DFT results

Interstitial Ru in tetragonal BaTiO3 (P4mm) was studied in r²SCAN with HSE06 band edges (remark: the perfect host is probably unstable at 0 K; a lower state may be missing; less sure for a partly filled d or f shell; a charge may not be stable; the host's gap is unsure), where its transition level above valence band (+3/+2) equals 1.98 eV, its transition level below conduction band (+3/+2) equals 1.32 eV, its transition level above valence band (+2/+1) equals 2.00 eV and its transition level below conduction band (+2/+1) equals 1.31 eV.
A P dopant on an O site (P_O) in alpha-Ga2O3 (R-3c, #167) was studied in HSE06 (remark: a charge may not be stable; the host's gap may be too narrow; not checked against measurements), where its transition level above valence band (+5/+4) equals 2.44 eV, its transition level below conduction band (+5/+4) equals 2.20 eV, its transition level above valence band (+4/+3) equals 2.56 eV and its transition level below conduction band (+4/+3) equals 2.08 eV.
Within DD-r²SCAN, a Ni dopant on an In site (Ni_In) in c-In2O3 (In site, CN = 6 (O), d_avg = 2.18 Å, M = 0 μB (q = +1), 1 μB (q = 0)) is found to have a transition level above valence band (+1/0) of 1.22 eV and a transition level below conduction band (+1/0) of 2.30 eV.
The vacancy–Cl complex (V_Si–Cl_i) in Si (lowest formation energy configuration for each q) was studied in HSE06 (remark: the spin is unsure), where its transition level above valence band (+1/0) equals 0.76 eV, its pressure coefficient of the transition level's height above the valence band (+1/0) equals 9 meV/GPa and its pressure coefficient of the transition level's depth below the conduction band (+1/0) equals -26 meV/GPa.
Interstitial Cr in Cu2O (Pn-3m) was studied in r²SCAN with HSE06 band edges (remark: a lower state may be missing; the guest may have taken a host atom's site; spin-orbit coupling matters here, and is left out; less sure for a partly filled d or f shell), where its transition level above valence band (+2/+1) equals 0.52 eV, its transition level below conduction band (+2/+1) equals 1.51 eV, its transition level above valence band (+1/0) equals 1.20 eV and its transition level below conduction band (+1/0) equals 0.83 eV.
The Sn–Zn complex (Sn_In–Zn_Ga) in InGaZnO4 (P2/m, #10) (cation-ordered structure, lowest-energy configuration for each charge state) was studied in HSE06 (remark: not checked against measurements), where its transition level above valence band (+1/0) equals 0.40 eV, its pressure coefficient of the transition level's height above the valence band (+1/0) equals -16 meV/GPa and its pressure coefficient of the transition level's depth below the conduction band (+1/0) equals 39 meV/GPa.
Ti at an interstitial site (Ti_i) in B4C (Cm, #8) was studied in HSE06 (remark: a lower state may be missing; less sure for a partly filled d or f shell; the host's gap may be too narrow; this method missed its lab check), where its transition level above valence band (0/-1) equals 2.53 eV, its transition level below conduction band (0/-1) equals 1.27 eV, its transition level above valence band (-1/-2) equals 3.34 eV and its transition level below conduction band (-1/-2) equals 0.46 eV.
Within PBEsol on r²SCAN geometries, low-density a-SiO2 with one extra Cu atom (mean over the most stable site of each cell) (remark: not checked against measurements; the glass is a bond-switching model; inside a band) is found to have a transition level above valence band (+2/+1) of -0.31 eV.
Within HSE06, a Rh dopant on a Hf site (Rh_Hf) in monoclinic HfO2 (P21/c, #14) (μ_tot(q = -4) = 1 μB, μ_tot(q = -5) = 0 μB) (remark: one charge is never the lowest (negative U)) is found to have a transition level above valence band (-4/-5) of 5.06 eV and a transition level below conduction band (-4/-5) of 0.66 eV.
Interstitial W in rutile TiO2 (P42/mnm) was studied in DD-RSH-CAM (remark: a lower state may be missing; spin-orbit coupling matters here, and is left out; less sure for a partly filled d or f shell; this method missed its lab check), where its transition level above valence band (+1/0) equals 3.66 eV and its transition level below conduction band (+1/0) equals 0.41 eV.
Within G0W0@r²SCAN + r²SCAN+rVV10 relaxation energies, Sb on W's site in 2H-WSe2 (P63/mmc) (remark: a charge may not be stable; not converged with the cell's size; not checked against measurements) is found to have a transition level above valence band (-1/-2) of 1.37 eV.
A Ce dopant on a W site (Ce_W) in 2H-WS2 was studied in HSE06 (remark: not converged with the cell's size; less sure for a partly filled d or f shell; a lower state may be missing; not checked against measurements), where its transition level above valence band (0/-1) equals 0.20 eV and its transition level below conduction band (0/-1) equals 1.39 eV.